DFT results

La5Si2Sb (Fmmm), neutral antimony monovacancy, 32-atom host supercell by r2SCAN (remark: doubtful: the cells may differ in a second way, such as a distortion that only some of them made, so their differences needn't come from the stated change) -> electronic density of states near the Fermi level (within about 0.4 eV) 1.132 states/eV per atom
KO (Cmce), (110) surface, 7.2 Å film by SCAN+rVV10 -> electron affinity 0.7 eV
CrPO5 (Cc) by PBEsol+U -> largest atomic spin magnetic moment 1.211 Bohr magnetons
Bi2SO6 (C2/c) by MACE-MPA-0 (machine-learned potential) -> bulk elastic modulus 112 GPa
RbHgF2Br (P21/m), (010) slab, film 4.8 angstroms in thickness by r²SCAN+D3(BJ)-ATM -> surface energy per unit area 0.2 J/m^2
La8Ir3PdAu4 intermetallic (R-3m), neutral iridium monovacancy, 32-atom host supercell by r2SCAN -> mean radial displacement of the defect's first coordination shell (positive outward) 0.136 angstrom, maximum change in position of a host atom 0.158 angstrom
Fe3Ni4Ga intermetallic (I4/mmm), (100) slab, film 8.8 angstroms in thickness by PBEsol -> electronic density of states near the Fermi level (within about 0.2 eV) 0.816 states/eV per atom, DOS spin polarization near E_F -53.50 %, largest atomic spin magnetic moment 2.956 Bohr magnetons
cesium potassium mercury antimonide Cs2K2HgSb2 (R-3m), (11-20) slab, film 12.2 angstroms in thickness by HSE06 -> calculated lowest direct band-gap energy E_dir 1.134 eV